{"formula": "Mn₂Rh₉Pd", "sg": "P4/mmm", "xc": "r2SCAN", "bulk modulus [GPa]": 227}
{"formula": "C₁₀H₁₃NO₃", "sg": "P1̄", "xc": "HSE06", "calculated least direct gap [eV]": 3.36, "calculated band gap with spin-orbit coupling [eV]": 3.28}
{"formula": "CsSbCl₄", "sg": "C2/m", "xc": "r²SCAN+rVV10", "electron mass (along b) [m_e]": 0.78, "electron mass (at 21° from the normal to the ab plane) [m_e]": 2.3, "electron mass (at 6° from [10−1]) [m_e]": 11}
{"formula": "Sr₃Ir₂As₄", "sg": "C2/m", "xc": "r2SCAN", "reflectance (450 nm) [%]": 40, "reflectance (550 nm) [%]": 42, "reflectance (633 nm) [%]": 45, "reflectance (650 nm) [%]": 45}
{"formula": "KAlAs₂O₇", "sg": "P1̄", "xc": "r2SCAN", "nearest neighbours (As–O) [Å]": 1.65, "nearest neighbours (Al–O) [Å]": 1.87, "nearest neighbours (K–O) [Å]": 2.77}
{"formula": "C₁₀H₉ClN₂O", "sg": "P1̄", "xc": "r²SCAN+rVV10", "field gradient Vzz (O) [×10²¹ V/m²]": -12.4, "field gradient's asymmetry (O)": 0.94, "quadrupole coupling size (O) [MHz]": 7.65, "highest NQR line (O) [MHz]": 2.04, "field gradient Vzz (Cl) [×10²¹ V/m²]": 34.4, "field gradient's asymmetry (Cl)": 0.07}
{"formula": "Sc₂NiIr₃", "sg": "R3̄m", "case": "193Ir Mössbauer spectrum", "xc": "r2SCAN", "isomer shift against Ir metal (Ir) [mm/s]": 1.31}
{"formula": "Sc₃Mg₁₃", "sg": "Amm2", "xc": "r2SCAN", "formation energy [eV per atom]": -0.01}
{"formula": "LaMgCuSn2", "sg": "I-4m2", "xc": "r2SCAN", "permittivity at 633 nm (ε1)": 5.5, "permittivity at 633 nm (ε2)": 22}
{"formula": "La2NiSnO6", "sg": "P21/c", "xc": "r²SCAN+U", "electron mass (at 3° from the normal to the ab plane) [m_e]": 1.6, "electron mass (along b) [m_e]": 3.1, "electron mass (at 3° from a) [m_e]": 3.3}
{"formula": "Sc₃Cu₄Sn₂", "sg": "P6̄2m", "xc": "r2SCAN", "field gradient Vzz (Sc) [×10²¹ V/m²]": -1.28, "field gradient's asymmetry (Sc)": 0.41, "quadrupole coupling size (Sc) [MHz]": 6.80, "highest NQR line (Sc) [MHz]": 1.43, "field gradient Vzz (Sn) [×10²¹ V/m²]": -13.4, "field gradient's asymmetry (Sn)": 0.00}
{"formula": "tremolite Ca₂Mg₅Si₈O₂₂(OH)₂", "xc": "HSE06", "calculated least direct gap [eV]": 6.87, "calculated band gap with spin-orbit coupling [eV]": 6.87}
{"formula": "YNi₂Si₂", "sg": "I4/mmm", "xc": "r2SCAN", "mean Bader basin volume (Y) [Å³]": 14.3, "mean Bader basin volume (Ni) [Å³]": 14.0, "mean Bader basin volume (Si) [Å³]": 15.8}
{"formula": "GeHTe", "sg": "P1̄", "xc": "r²SCAN+rVV10", "hole density of states mass [m_e]": 1.8, "effective density of valence states at 300 K [per cm³]": 5.9e+19, "distance to the next valence band [eV]": 1.44}
{"formula": "Sc₈CO₃S₃", "sg": "R3̄m", "xc": "r2SCAN", "mean Bader basin volume (Sc) [Å³]": 11.7, "mean Bader basin volume (C) [Å³]": 17.2, "mean Bader basin volume (O) [Å³]": 13.2, "mean Bader basin volume (S) [Å³]": 23.4}
{"formula": "ScCuZn₃", "sg": "P2₁/m", "xc": "r2SCAN", "formation energy [eV per atom]": -0.24}